When a Cl atom (in Cl2MoO2; bonded to Mo; one of 2 alike) of reacted MoO2Cl2 (turned into BrCl2MoO2 (with Br from the slab, on Si)) on Si(100)-(2×1):Br with Br–Si–Si–Br dimers (coverage 0.85 per nm²) is calculated with r²SCAN on r²SCAN+rVV10 geometries (remark: other products may be lower), the Cl Bader charge (ground state) is -0.47 e and the max–min spread in initial-state Cl 2p3/2 chemical shifts among like atoms is 0.12 eV.
When a Cl atom (bonded to In of the surface) of reacted SiHCl3 (split into Cl2HSi (on P) and Cl (on In)) on clean InP(110) surface (coverage 0.68 per nm²) is calculated with r²SCAN on r²SCAN+rVV10 geometries (remark: other products may be lower), the Cl Bader charge (ground state) is -0.64 e, the Q$_{Bader}$ of Cl (final state, incl. core-hole charge) is 0.06 e and the extra electrons in the adsorbate's Bader volumes with the core hole relative to the ground state (overestimate of charge transfer) is 0.26.